HSE predicts that KBe6I13 in R-3 has a computed band gap of 3.69 eV.

r2SCAN+rVV10 gives IrOsSbTeS2 in Pca21 (no spin) a density of 10.41 g cm⁻³ and an E_coh per atom of 4.99 eV per atom.